DFT results

HSE gives HfCrRuAl(110) (space group No. 216) (11.0 Å film) a largest single-site spin moment (m_max) of 3.605 μ_B.
HSE predicts that V2Te3 (space group No. 167) has a largest single-site spin moment (m_max) of 2.298 μ_B.
r2SCAN+SOC predicts that Lu substituting for Ba in scheelite-type BaWO4 (space group I41/a) (1 in 4) has a largest single-site spin moment (m_max) of 0.416 μ_B and a maximum on-site orbital magnetic moment (absolute value) of 0.011 μ_B.
HISS gives SrRuTeO6 (space group No. 149) a largest single-site spin moment (m_max) of 1.393 μ_B.